r2SCAN predicts that Li5H4F (space group R-3m) has an electron density of states mass of 1.3 m_e, an effective density of conduction states at 300 K of 3.8e+19 per cm³, a distance to the next conduction band of 1.24 eV, a hole mass of 1.2 m_e, a hole density of states mass of 4.9 m_e and an effective density of valence states at 300 K of 2.7e+20 per cm³.

r2SCAN predicts that ordered Zn7Ga0.5Al0.5 (space group P4/mmm) has a reflectance (450 nm) of 73 %, a reflectance (550 nm) of 89 %, a reflectance (633 nm) of 96 % and a reflectance (650 nm) of 96 %.

r2SCAN predicts that Ba2Pd4AgIn3 (space group P-4m2) has an interband ε2 (0.5 eV) of 55, an interband ε2 (0.75 eV) of 48, an interband ε2 (1 eV) of 34, an interband ε2 (1.25 eV) of 23, an interband ε2 (1.5 eV) of 17 and an interband ε2 (2 eV) of 10.

r2SCAN+U predicts that Sr4Mn3O10 (space group I4/mmm) has an energy of formation of -2.61 eV per atom.